DFT results

- amorphous SiO2 with 4.1 OH per 100 Å² of surface, reaction O-H* + Ru(C6H6)(chd) → O-Ru(C6H6)(chd·H)* (Ru(C6H6)(chd) = (benzene)(1,3-cyclohexadiene)ruthenium), surface cell area 1.45 nm²: optB88-vdW//r2SCAN+rVV10 (remark: not checked against measurements; one patch of a glass that a learned potential made; the slab has a lower form) reaction energy from the separated reactants to the adsorbed products -1.64 eV
- amorphous InGaZnO4 (cooled at 270 K/ps), Ga atom (bonded to 4 O at 1.82 to 1.94 Å), defect-free, quenched sample 7: LAK on r2SCAN geometries (remark: such values missed their lab check; a learned potential made the glass) ⁷¹Ga quadrupole coupling constant (C_Q) 18.2 MHz
- GeCl4 + Si2H6 → GeCl3SiH3 + SiH3Cl (silylation, gas phase): ωB97X-D3(BJ) Ge–Cl bond distance (reacting bond, first reactant) 2.11 angstrom, Mayer bond index for the Ge-Cl bond that reacts in the first reactant 1.12, Ge Hirshfeld charge (first reactant) 0.42 e, length of the reacting Si–Si bond in the second reactant 2.33 angstrom, MBO of the reacting Si–Si bond in reactant 2 0.95, Hirshfeld atomic charge of Si at the reaction center in reactant 2 0.2 e
- gas-phase oxidative addition TaHCp2 + H2 → TaH3Cp2: r2SCAN-D4//ωB97X-D3(BJ) (remark: the same calculation in ωB97M-V missed its lab check on transition metals' reaction enthalpies; strong spin-orbit coupling is left out) ΔrH(298 K) -115.0 kJ mol⁻¹
- CO2* decomposition into CO* and O* on molybdenum (110) precovered with 10.7 CO nm⁻², supercell area of 1.12 nm²: rev-vdW-DF2 (remark: this method missed its lab check on clean surfaces' barriers; any barrier to entering the layer is left out; the saddle is mainly another motion than the bond's breaking) apparent activation energy relative to the gas-phase reactant 0.19 eV
- one phosphorus atom incorporated on the ruthenium sublattice of RuAl at 1.3 Å below the aluminum-terminated (100) face: rev-vdW-DF2 (remark: run without spin, though it may be magnetic; metastable, as the impurity lies over 1 eV lower away from the site) Δz of P from the topmost clean-surface atoms (positive outward) -1.66 angstrom, displacement Δr of P from its nominal lattice site 0.54 angstrom, closest phosphorus–aluminum contact distance 2.40 angstrom, closest phosphorus–ruthenium contact distance 2.48 angstrom, Bader charge of the phosphorus atom -1.23 e, max. host atom displacement 0.29 angstrom
- Ruddlesden-Popper Ca4Sn3O10, stress-free, space group P21/c, the ideal Ruddlesden-Popper cell's axes a ≤ b: PBEsol (remark: the same calculation in r2SCAN+rVV10 missed its lab check; the Ruddlesden-Popper cell can't hold tilts that may lower it) soft TO mode frequency for E ∥ a 294 cm-1, soft-mode frequency ωs in the b direction 294 cm-1, c-axis soft-mode frequency 152 cm-1, soft-mode fraction of the ionic dielectric tensor component ε_ion,aa 0.15, soft-mode dielectric strength normalised to the sum over all polar phonons (E ∥ b) 0.15, fraction of the c-axis ionic permittivity due to the soft mode 0.15
- surface reaction SiFI_ads → SiF_ads + I_ads on NiSi(111), Ni/Si termination: rev-vdW-DF2 (remark: the saddle has no imaginary mode on a rigid slab; the surface itself rearranges; the saddle is mainly another motion than the bond's breaking) length of the breaking Si-I bond in the transition state 3.93 angstrom, Bader charge on the adsorbate in the transition state (net) -0.28 e, ZPE difference between transition state and initial state 0.00 eV